DFT results

## AuPt4Sc (F-43m)
r2SCAN results
Poisson's ratio (Hill): 0.334
longitudinal sound velocity vl (polycrystalline): 4.282 km s⁻¹
vt (polycrystal): 2.141 km s⁻¹
ΘD (elastic): 277.8 K

## Mo3As (Pm-3n)
r2SCAN results
Poisson's ratio (Hill): 0.329
longitudinal sound velocity vl (polycrystalline): 6.157 km s⁻¹
vt (polycrystal): 3.108 km s⁻¹
ΘD (elastic): 419.9 K

## ZrFe2Zn20 (Fd-3m)
r2SCAN results
Poisson's ratio (Hill): 0.251
longitudinal sound velocity vl (polycrystalline): 5.158 km s⁻¹
vt (polycrystal): 2.974 km s⁻¹
ΘD (elastic): 407.4 K

## SnAuYCa (F-43m)
HSE06 results
Poisson's ratio (Hill): 0.275

## Ni4RhTa (F-43m)
HSE06 results
Poisson's ratio (Hill): 0.309
longitudinal sound velocity vl (polycrystalline): 5.793 km s⁻¹
vt (polycrystal): 3.045 km s⁻¹
ΘD (elastic): 444.7 K

## FeMoV2 (Fm-3m)
PBEsol results
Poisson's ratio (Hill): 0.295
longitudinal sound velocity vl (polycrystalline): 6.982 km s⁻¹
vt (polycrystal): 3.765 km s⁻¹
ΘD (elastic): 537.5 K

## Ca6Si2NF (Fm-3m)
LDA results
Poisson's ratio (Hill): 0.181
longitudinal sound velocity vl (polycrystalline): 6.838 km s⁻¹
vt (polycrystal): 4.267 km s⁻¹
ΘD (elastic): 514.1 K
optical transition energy (median): 1.804 eV

## Ti4N (Pm-3m)
PBEsol results
Poisson's ratio (Hill): 0.275

## Mg8S6TeSe (I-42m)
PBEsol results
Poisson's ratio (Hill): 0.361
longitudinal sound velocity vl (polycrystalline): 5.427 km s⁻¹
vt (polycrystal): 2.528 km s⁻¹
ΘD (elastic): 293.3 K

## RuOsTiSi (F-43m)
LDA results
Poisson's ratio (Hill): 0.287

## fluorite-type cobalt disilicide
PBEsol results
Poisson's ratio (Hill): 0.317
longitudinal sound velocity vl (polycrystalline): 7.730 km s⁻¹
vt (polycrystal): 4.004 km s⁻¹
ΘD (elastic): 575.1 K
expt.: Debye temperature 510 K

## NiRhTa6 (Pm-3)
r2SCAN results
Poisson's ratio (Hill): 0.294
longitudinal sound velocity vl (polycrystalline): 4.873 km s⁻¹
vt (polycrystal): 2.634 km s⁻¹
ΘD (elastic): 343.1 K

## NaCl-type yttrium monotelluride
r2SCAN results
Poisson's ratio (Hill): 0.335
longitudinal sound velocity vl (polycrystalline): 4.014 km s⁻¹
vt (polycrystal): 2.000 km s⁻¹
ΘD (elastic): 216.7 K

## PdTi6Sb (Pm-3)
HSEsol results
Poisson's ratio (Hill): 0.284

## PdSr3Ba (Pm-3m)
HISS results
Poisson's ratio (Hill): 0.258

## LiCsSeO4 (F-43m)
PBEsol results
Poisson's ratio (Hill): 0.327
longitudinal sound velocity vl (polycrystalline): 3.950 km s⁻¹
vt (polycrystal): 2.004 km s⁻¹
ΘD (elastic): 249.3 K

## CaSrGe (P4/nmm)
r2SCAN results
remark: doubtful
Poisson's ratio (Hill): 0.240

## Ba2UNiO6 (Fm-3m)
PBEsol results
Poisson's ratio (Hill): 0.310
longitudinal sound velocity vl (polycrystalline): 5.085 km s⁻¹
vt (polycrystal): 2.668 km s⁻¹
ΘD (elastic): 368.2 K

## LiMnPt2Sn2 (P-4m2)
PBEsol results
Poisson's ratio (Hill): 0.396
longitudinal sound velocity vl (polycrystalline): 3.656 km s⁻¹
vt (polycrystal): 1.518 km s⁻¹
ΘD (elastic): 190.8 K

## CoAl4NiPt4 (Amm2)
PBEsol results
Poisson's ratio (Hill): 0.320
longitudinal sound velocity vl (polycrystalline): 5.073 km s⁻¹
vt (polycrystal): 2.613 km s⁻¹
ΘD (elastic): 366.4 K

## GaCoMo4Se8 (F-43m)
PET-OMat-S (machine-learned potential) results
Poisson's ratio (Hill): 0.323
longitudinal sound velocity vl (polycrystalline): 4.712 km s⁻¹
vt (polycrystal): 2.410 km s⁻¹
ΘD (elastic): 294.0 K

## Ba2LaFeO6 (Fm-3m)
HSE06 results
remark: not the ground state
Poisson's ratio (Hill): 0.312
longitudinal sound velocity vl (polycrystalline): 5.723 km s⁻¹
vt (polycrystal): 2.993 km s⁻¹
ΘD (elastic): 407.0 K

## Nb2Ru6B (Fm-3m)
PBEsol results
Poisson's ratio (Hill): 0.284
longitudinal sound velocity vl (polycrystalline): 6.730 km s⁻¹
vt (polycrystal): 3.694 km s⁻¹
ΘD (elastic): 514.9 K

## Zr2MoGe2 (P4/mbm)
PBEsol results
Poisson's ratio (Hill): 0.257

## MnSnNi6 (Fm-3m)
r2SCAN results
Poisson's ratio (Hill): 0.296
longitudinal sound velocity vl (polycrystalline): 5.686 km s⁻¹
vt (polycrystal): 3.062 km s⁻¹
ΘD (elastic): 445.0 K

## Ir2In2O7 (Fd-3m)
r2SCAN results
Poisson's ratio (Hill): 0.310
longitudinal sound velocity vl (polycrystalline): 5.954 km s⁻¹
vt (polycrystal): 3.127 km s⁻¹
ΘD (elastic): 462.5 K

## Sn4Ir4Ca3 (I-43m)
PBEsol results
Poisson's ratio (Hill): 0.385
longitudinal sound velocity vl (polycrystalline): 4.074 km s⁻¹
vt (polycrystal): 1.762 km s⁻¹
ΘD (elastic): 208.4 K

## Cu3CaGe4O12 (Im-3)
r2SCAN results
Poisson's ratio (Hill): 0.252
longitudinal sound velocity vl (polycrystalline): 8.174 km s⁻¹
vt (polycrystal): 4.710 km s⁻¹
ΘD (elastic): 737.6 K

## Rb3RhH6 (Fm-3m)
PBEsol results
Poisson's ratio (Hill): 0.248
longitudinal sound velocity vl (polycrystalline): 3.475 km s⁻¹
vt (polycrystal): 2.011 km s⁻¹
ΘD (elastic): 264.1 K

## LaAg4Sn (F-43m)
PBEsol results
Poisson's ratio (Hill): 0.438

## TaMo2 (Fd-3m)
PET-OMAD-S (machine-learned potential) results
Poisson's ratio (Hill): 0.382
longitudinal sound velocity vl (polycrystalline): 4.994 km s⁻¹
vt (polycrystal): 2.179 km s⁻¹
ΘD (elastic): 287.4 K

## Ir3Nb (R-3m)
PBEsol results
Poisson's ratio (Hill): 0.230
longitudinal sound velocity vl (polycrystalline): 5.846 km s⁻¹
vt (polycrystal): 3.461 km s⁻¹
ΘD (elastic): 466.7 K